First-principles data

Compound; Space group; Case; Theory; Remark; Result
cubic Ca₂PdAu; #225; (110) facet, thickness t = 5.0 Å; PET-OMAD-S (machine-learned potential); -; surface energy 0.58 J/m2
orthorhombic Ir₂Ni; #62; (001) facet, thickness t = 11.8 Å; DFT (PBEsol); -; density of states within about 0.2 eV of the Fermi level 1.597 states/eV per atom
rhombohedral Al₂PAs; #160; neutral missing As atom (site 1 of 4), supercell of 48 atoms; DFT (PBEsol); doubtful: the moment doesn't fit the electron count, so bands are partly filled on this k-mesh; "net spin moment of the cell 0.763 μB; largest spin moment on one atom 0.059 μB"
tetragonal HfCu₂Si₂; #139; -; HSE12s; -; density of states within about 0.4 eV of the Fermi level 0.224 states/eV per atom